DFT results

With r2SCAN, we obtain for Ti6IrBi2 intermetallic in P-62m, No. 189 a mean Bader charge (Ti) of 1.07 e, a mean Bader charge (Ir) of -2.97 e and a mean Bader charge (Bi) of -1.71 e.